DFT results

When HfRaSe3 in #62 is calculated with r2SCAN+rVV10, the calculated band gap is 0.9 eV.
We ran a search for surface states (r2SCAN+rVV10) on BeCdTe2 in #122 and found that its calculated total extent of surface states into the band gap is 0.00 eV, its calculated intrusion of filled surface bands into the bulk gap is 0.00 eV and its calculated energy depth to which empty surface states extend into the bandgap is 0.00 eV.
When Ba6Bi3O in #36 is calculated with r2SCAN+rVV10 (remark: the magnetic order is undecided), the largest atom-resolved magnetic moment is 0.04 μB, the saturation magnetic polarisation J_s is 0.02 T and the absolute spin polarisation at the Fermi level is 66 %.
When a dilute P impurity in C11b Si2W is calculated with r²SCAN, the phosphorus heat of solution is 0.06 eV, the solution energy of P referenced to its chemical potential at saturation is 0.68 eV, the change in crystal volume on incorporating a single phosphorus impurity is -0.5 Å³ and the heat of solution at saturation minus that from the element is 0.62 eV.
When GaRbSe2 in #15 is calculated with r2SCAN+rVV10, the magnetization M is 0.0 Bohr magnetons per atom.
When β-B4FeO7 is calculated with r2SCAN+U, the largest atom-resolved magnetic moment is 3.45 μB, the saturation magnetic polarisation J_s is 0.00 T and the energy change from FM to the most stable non-FM ordering is -2 meV per magnetic atom.
We ran r²SCAN on Ag9Li2Te2 in #115 and found that its magnetization M is 0.0 Bohr magnetons per atom.
We ran HSEsol on Ba12S28TiZn12Zr in #87 and found that its calculated band gap is 2.2 eV.
We ran r²SCAN on F3InMg in #221 and found that its magnetization M is 0.0 Bohr magnetons per atom.
We ran r²SCAN on N12Ti3W7 in #162 and found that its volume is 10 Å³ per atom.
When Mn9Ga8S20 in P3m1 is calculated with HSE06, the calculated band gap is 1.3 eV.
When GdAg15Hg8CdGe7Te16Se16 in P1 is calculated with r2SCAN+rVV10, the formation energy from the elements is -0.2 eV per atom.
When Bi24Cu7MnO48 in C2 is calculated with r2SCAN+U, the volume is 15 Å³ per atom.
When Ba2Ga2O12Sr2TeTi in #166 is calculated with NEVPT2, the vertical excitation energy to the ⁴T2 state of Cr(III) is 1.70 eV and the Cr(III) ⁴T1(F) vertical excitation energy is 2.62 eV.
We ran r²SCAN on SrCuZnGaS4 in P31 and found that its incompressibility is 62 GPa.
We ran r²SCAN on CTi2 in #141 and found that its magnetization M is 0.0 Bohr magnetons per atom.
We ran r2SCAN+rVV10 on Ta17S2 in I4/mmm and found that its calculated band gap is 0.0 eV.
We ran r²SCAN on the (103) surface of TaWSi4 in P4/mmm and found that its E_surf is 2.3 J m-2.
When Sn(SeO3)2 in Pa-3 is calculated with HSE06, the calculated direct band gap is 4.89 eV and the calculated E_g (with SOC) is 4.82 eV.
When ClCs2F4O2Ta in #36 is calculated with r2SCAN+rVV10, the magnetization M is 0.0 Bohr magnetons per atom.
When B4BaHN5 in #14 is calculated with HSE06, the calculated band gap is 3.8 eV.
We ran r2SCAN+rVV10 on BCu3S3 in #62 and found that its shear modulus is 29 GPa and its elastic modulus is 79 GPa.
When Al3Ge2LiNa6O12 in #1 is calculated with r²SCAN, the incompressibility is 70 GPa.
When OsP4Si2 in #4 is calculated with r²SCAN, the mass per unit volume is 5.36 g cm⁻³, the formation energy ΔE_cp relative to the most competing phases is 37 meV atom⁻¹ and the cohesive energy of the solid is 4.80 eV per atom.
When interstitial Li in Li10Sr5Ge4SiO20 in I-4 is calculated with r²SCAN, the E_b of one added Li atom is -2.70 eV, the insertion voltage for a single Li atom is -2.70 V, the partial atomic volume of a single added Li atom is 15.1 Å³, the net cell magnetic moment change ΔM for one added Li atom is 0.00 μB and the potential at which lithium uptake begins is -2.70 V.
We ran r²SCAN on VNi2Bi in P4/nmm and found that its formation energy from the elements is -0.1 eV per atom.
We ran a learned potential, in random cells that it relaxed and DFT didn't on BaMg16Zn15Te32 in F222 (pair: Mg Zn) and found that its MLIP ordering energy (MLIP-relaxed cells, no DFT relaxation) is -1 meV atom⁻¹.
We ran r2SCAN+rVV10 on PtTe4 in #10 and found that its magnetization M is 0.0 Bohr magnetons per atom.
We ran r2SCAN+rVV10 on Ge4MgSe5 in #166 and found that its magnetization M is 0.0 Bohr magnetons per atom.
When the (111) surface of N3NaTi2 in #36 is calculated with r²SCAN, the E_surf is 1.7 J m-2.
When the (11-21) surface of ORa3Sn in #194 is calculated with r²SCAN, the E_surf is 0.5 J m-2.
We ran HSE06 on AlN7O2Si5Sr in #1 and found that its calculated band gap is 4.8 eV.